Simulation summary

- amorphous 2:1:2 indium-gallium-zinc oxide, Ga atom (bonded to 4 O; 2.49 Å from the defect) at interstitial H (charge +1; as a hydroxyl; nearest metals Ga at 2.5 Å, Ga at 2.5 Å, Zn at 2.6 Å, In at 2.7 Å and In at 2.7 Å): LAK on r2SCAN geometries (remark: such values missed their lab check; a learned potential made the glass; includes a lasting rearrangement of the glass; the sign means little, as η is near 1) ⁷¹Ga QCC (C_Q) 9.7 MHz
- amorphous ternary oxide containing indium and gallium in a mole ratio of 2 to 1, Ga atom (bonded to 4 O; to 5 O without the defect; 3.93 Å from the defect) at interstitial H (charge -1; as a hydroxyl; nearest metals Ga at 2.4 Å, In at 2.5 Å, In at 2.6 Å, In at 2.6 Å and In at 2.9 Å): r²SCAN (remark: such values missed their lab check; a learned potential made the glass; it may ionize in a larger cell; metals trap two of the electrons, and in HSE06 such forms are almost never as stable as charge +1) ⁷¹Ga QCC (C_Q) -22.8 MHz, quadrupolar asymmetry parameter η$_Q$ 0.39